Computed values

Compound  Symmetry  Case  Functional  S (undoped, T = 300 K) [μV K⁻¹]
PbRa3O  P63/mmc  temperature: 300, bands: hse06  Boltzmann transport at a constant relaxation time (r²SCAN's bands fitted to HSE06's, with spin-orbit coupling)  4